Calculated properties

rhombohedral IrTi3S8 (R-3m)
functional: r2SCAN+rVV10
elastic tensor component C11: 123 GPa
elastic tensor component C12: 35.3 GPa
elastic tensor component C13: 12.2 GPa
elastic tensor component C33: 42.0 GPa
elastic tensor component C44: 5.9 GPa
elastic tensor component C14: 1.1 GPa